Computed values

Formula	Symmetry	Theory	c-axis CTE at 300 K (r2SCAN) [ppm/°C]
Ti<sub>3</sub>MoGa<sub>2</sub>	P-3m1	r²SCAN, quasi-harmonic to first order	9.3
calcium magnesium silicide	P4/nmm	r²SCAN, quasi-harmonic to first order	12.6